Computed values

Within r²SCAN+rVV10, monoclinic Tl3Er2YSe6 in No. 12 is found to have a mean Bader basin volume (Tl) of 30.2 Å³, a mean Bader basin volume (Er) of 15.7 Å³, a mean Bader basin volume (Y) of 15.2 Å³ and a mean Bader basin volume (Se) of 33.4 Å³.

Within r²SCAN+U, trigonal LaScNpO6 in No. 163 is found to have a mean Bader basin volume (La) of 19.6 Å³, a mean Bader basin volume (Sc) of 8.5 Å³, a mean Bader basin volume (Np) of 14.0 Å³ and a mean Bader basin volume (O) of 15.5 Å³.

rhombohedral LaRuPd2Al4 in No. 166 was studied in r2SCAN, where its mean Bader basin volume (La) equals 25.4 Å³, its mean Bader basin volume (Ru) equals 23.9 Å³, its mean Bader basin volume (Pd) equals 26.7 Å³ and its mean Bader basin volume (Al) equals 10.1 Å³.

orthorhombic Ba2SiN2 in No. 64 was studied in r2SCAN, where its mean Bader basin volume (Ba) equals 26.1 Å³, its mean Bader basin volume (Si) equals 17.5 Å³ and its mean Bader basin volume (N) equals 19.6 Å³.

Within r2SCAN, monoclinic Ca3AuSi2 in No. 14 is found to have a mean Bader basin volume (Ca) of 15.6 Å³, a mean Bader basin volume (Au) of 38.8 Å³ and a mean Bader basin volume (Si) of 32.8 Å³.

orthorhombic Cu5As in No. 65 was studied in r2SCAN, where its mean Bader basin volume (Cu) equals 11.4 Å³ and its mean Bader basin volume (As) equals 16.5 Å³.

Within r2SCAN, tetragonal NaSmTiO4 in No. 129 is found to have a mean Bader basin volume (Na) of 9.0 Å³, a mean Bader basin volume (Sm) of 14.8 Å³, a mean Bader basin volume (Ti) of 7.0 Å³ and a mean Bader basin volume (O) of 14.4 Å³.

Within r2SCAN, Ni5Rh2Pd2 in P-1 is found to have a mean Bader basin volume (Ni) of 10.8 Å³, a mean Bader basin volume (Rh) of 14.4 Å³ and a mean Bader basin volume (Pd) of 14.7 Å³.

orthorhombic La2Pd8Sb in No. 38 was studied in r2SCAN, where its mean Bader basin volume (La) equals 21.8 Å³, its mean Bader basin volume (Pd) equals 19.0 Å³ and its mean Bader basin volume (Sb) equals 22.2 Å³.

Within r2SCAN, trigonal La2PtAl6 in No. 164 is found to have a mean Bader basin volume (La) of 23.0 Å³, a mean Bader basin volume (Pt) of 34.5 Å³ and a mean Bader basin volume (Al) of 17.5 Å³.

orthorhombic Ce2YbPdPt2Sn3 in No. 38 was studied in r2SCAN, where its mean Bader basin volume (Ce) equals 20.4 Å³, its mean Bader basin volume (Yb) equals 16.3 Å³, its mean Bader basin volume (Pd) equals 21.2 Å³, its mean Bader basin volume (Pt) equals 27.2 Å³ and its mean Bader basin volume (Sn) equals 23.7 Å³.

Within r2SCAN, monoclinic Sc2Co2Zn in No. 15 is found to have a mean Bader basin volume (Sc) of 11.5 Å³, a mean Bader basin volume (Co) of 18.9 Å³ and a mean Bader basin volume (Zn) of 17.8 Å³.

Within r²SCAN+rVV10, La5GeBi4 in I4/m is found to have a mean Bader basin volume (La) of 25.2 Å³, a mean Bader basin volume (Ge) of 40.5 Å³ and a mean Bader basin volume (Bi) of 46.2 Å³.

tetragonal ScTiN2 in No. 123 was studied in r2SCAN, where its mean Bader basin volume (Sc) equals 8.1 Å³, its mean Bader basin volume (Ti) equals 8.2 Å³ and its mean Bader basin volume (N) equals 12.5 Å³.

V4GaPN2 in P-6m2 was studied in r2SCAN, where its mean Bader basin volume (V) equals 9.0 Å³, its mean Bader basin volume (Ga) equals 18.6 Å³, its mean Bader basin volume (P) equals 16.1 Å³ and its mean Bader basin volume (N) equals 10.0 Å³.

Within r2SCAN, orthorhombic Ca3RhN3 in No. 63 is found to have a mean Bader basin volume (Ca) of 12.8 Å³, a mean Bader basin volume (Rh) of 21.8 Å³ and a mean Bader basin volume (N) of 16.2 Å³.

Tl2CdBr2F2 in I4/mmm was studied in r²SCAN+rVV10, where its mean Bader basin volume (Tl) equals 27.7 Å³, its mean Bader basin volume (Cd) equals 14.6 Å³, its mean Bader basin volume (Br) equals 34.6 Å³ and its mean Bader basin volume (F) equals 13.7 Å³.

monoclinic Ni4Zn5Ga in No. 12 was studied in r2SCAN, where its mean Bader basin volume (Ni) equals 12.4 Å³, its mean Bader basin volume (Zn) equals 13.5 Å³ and its mean Bader basin volume (Ga) equals 13.2 Å³.

Within r2SCAN, La2Mg12Pt7 in P-6 is found to have a mean Bader basin volume (La) of 22.6 Å³, a mean Bader basin volume (Mg) of 6.6 Å³ and a mean Bader basin volume (Pt) of 41.7 Å³.

orthorhombic Fe3Ir in No. 71 was studied in r2SCAN, where its mean Bader basin volume (Fe) equals 10.8 Å³ and its mean Bader basin volume (Ir) equals 18.2 Å³.

Within r2SCAN, hexagonal Zr3Pt2In3 in No. 189 is found to have a mean Bader basin volume (Zr) of 14.7 Å³, a mean Bader basin volume (Pt) of 24.8 Å³ and a mean Bader basin volume (In) of 23.6 Å³.

Within r2SCAN, orthorhombic Sm2Cu3As3 in No. 62 is found to have a mean Bader basin volume (Sm) of 18.2 Å³, a mean Bader basin volume (Cu) of 13.7 Å³ and a mean Bader basin volume (As) of 24.1 Å³.

Within r2SCAN, tetragonal TaNi14Si in No. 123 is found to have a mean Bader basin volume (Ta) of 12.0 Å³, a mean Bader basin volume (Ni) of 10.8 Å³ and a mean Bader basin volume (Si) of 11.2 Å³.

Within r²SCAN+rVV10, rhombohedral Sc(HCO2)3 in No. 167 is found to have a mean Bader basin volume (Sc) of 8.3 Å³, a mean Bader basin volume (H) of 6.0 Å³, a mean Bader basin volume (C) of 5.6 Å³ and a mean Bader basin volume (O) of 16.0 Å³.

orthorhombic Hf2PdPt in No. 38 was studied in r2SCAN, where its mean Bader basin volume (Hf) equals 13.7 Å³, its mean Bader basin volume (Pd) equals 22.2 Å³ and its mean Bader basin volume (Pt) equals 24.7 Å³.

tetragonal PrIr4B4 in No. 86 was studied in r2SCAN, where its mean Bader basin volume (Pr) equals 18.3 Å³, its mean Bader basin volume (Ir) equals 17.5 Å³ and its mean Bader basin volume (B) equals 7.2 Å³.

Within r2SCAN, orthorhombic LaRhGa4 in No. 63 is found to have a mean Bader basin volume (La) of 21.7 Å³, a mean Bader basin volume (Rh) of 20.0 Å³ and a mean Bader basin volume (Ga) of 18.2 Å³.

rhombohedral Y4Mg3Bi in No. 166 was studied in r2SCAN, where its mean Bader basin volume (Y) equals 22.5 Å³, its mean Bader basin volume (Mg) equals 28.2 Å³ and its mean Bader basin volume (Bi) equals 45.3 Å³.

monoclinic TlPuV2O8 in No. 12 was studied in r²SCAN+U, where its mean Bader basin volume (Tl) equals 31.2 Å³, its mean Bader basin volume (Pu) equals 14.8 Å³, its mean Bader basin volume (V) equals 7.8 Å³ and its mean Bader basin volume (O) equals 18.0 Å³.

C15H13ClN2O2 in P-1 was studied in r²SCAN+rVV10, where its mean Bader basin volume (C) equals 10.1 Å³, its mean Bader basin volume (H) equals 6.0 Å³, its mean Bader basin volume (O) equals 15.6 Å³, its mean Bader basin volume (N) equals 13.5 Å³ and its mean Bader basin volume (Cl) equals 30.2 Å³.

Within r2SCAN, orthorhombic Zr2Ti3In3 in No. 71 is found to have a mean Bader basin volume (Zr) of 19.6 Å³, a mean Bader basin volume (Ti) of 15.0 Å³ and a mean Bader basin volume (In) of 26.2 Å³.

Within r2SCAN, orthorhombic Sr2Pd3As5 in No. 72 is found to have a mean Bader basin volume (Sr) of 18.5 Å³, a mean Bader basin volume (Pd) of 20.0 Å³ and a mean Bader basin volume (As) of 21.8 Å³.